DFT results

[DFT (r2SCAN)] SrGa2 (#191): electrical resistivity due to phonon scattering at 300 K along the least resistive direction = 22.16 μΩ-cm